DFT results

PdNi4S8 (space group F-43m), (001) surface, 14.2 Å film
functional: HSE06
density of states within about 0.2 eV of the Fermi level: 0.348 states/eV per atom

Ga₃Co₂Ti₃ (space group #157), Ga_Ti×, periodic cell with 24 atoms
functional: HSE06
density of states within about 0.4 eV of the Fermi level: 0.323 states/eV per atom